crystal; case; method; remark; result
cyclo[CH₂CH₂CHCHCH](ad) → HCp(ad) + H(ad) on TaSi₂(101̄2) (Si-terminated); -; rev-vdW-DF2; this method missed its lab check; activation barrier from the adsorbed reactant 1.03 eV
m-hafnia; interstitial H atom neighboring a substitutional N impurity at the O site, 4-coordinate O site, mean O–Hf bond length 2.20 Å, spin-only moments 1 μB (charge -1) and 0 μB (charge -2), charge -1 in a higher-lying local minimum; HSE06; "one charge is never the lowest (negative U); the pair isn't bound at some charges"; "mass-weighted displacement ΔQ between the charge states (-1/-2) 3.62 amu^½ Å; largest displacement of an atom between the charge states (-1/-2) 0.55 Å"
gas-phase dissociative ionization e⁻ + RuMeCl → RuCl + CH3⁺ + 2 e⁻; -; B2GP-PLYP-D3(BJ)//ωB97X-D3(BJ); "not checked against measurements; a ground state's spin is unsure"; thermochemical threshold energy at 0 K 11.94 eV
low-density amorphous SiO₂ network; one HCl molecule, bottleneck of one cell, ring = 9 Si + 9 O, d(bottleneck center–nearest atom) = 2.44 Å in the unperturbed host, guest–host d_min = 1.67 Å for H···O; r2SCAN+rVV10; "not checked against measurements; the glass is a bond-switching model; the top is approximate, as no saddle converged"; "barrier to permeation (highest point of the easiest path through the glass, relative to the free gas) -0.08 eV; barrier to diffusion (highest point of the easiest path through the glass, relative to the lowest site) 0.33 eV; zero-point correction to the barrier to permeation 0.06 eV"